First-principles data

crystal, space group, system, functional, result, measured
Pb3Ti2SnO9, "Pm, no. 6", -1% biaxial strain in the (001) plane, DFT (PBEsol), lattice parameter along the a axis 5.658 Å; length of lattice vector b 3.920 Å; c 8.971 Å; ρ_calc 8.513 g/cc; mean nearest-neighbour (NN) spacing 2.029 Å; shortest bond length from Ti to its first coordination sphere 1.784 Å, -
Ga3AlP2As2, "Amm2, no. 38", -1.2% uniaxial strain along [010], GFN1-xTB (tight binding), average volume per atom 23 A^3/atom, -
AlBNSb, "R3m, no. 160", -, DFT (PBEsol), formation energy from the elements -0.2 eV per atom, -
D03-ordered Fe3Al, -, -, WC, mean density of states in a window of roughly ±0.2 eV centred on E_F 0.899 states/eV per atom; average Fermi velocity 2.347 10⁵ m/s; spin polarization near the Fermi level -25.97 %; largest local spin magnetic moment μ_spin 2.281 Bohr magnetons, "ordered moment 2.14 μB (D03, for Fe, the other Fe site, not Fe1)"